Computed values

r2SCAN with spin–orbit coupling predicts that Ca3Si2P4 (space group P21/c) (remark: The undoped crystal's own electrons and holes change the coefficient by 10 μV/K or more up to 10¹⁸ per cm³ at 900 K, and the second set's often at heavier doping and lower temperature too. Those values hang on the gap, and on giving electrons and holes the same relaxation time. r2SCAN usually makes a gap too narrow. HSE06 gives these bands a gap of 1.52 eV) has a S_undoped(600 K) of -238 μV/K and a S_undoped(900 K) of -240 μV/K.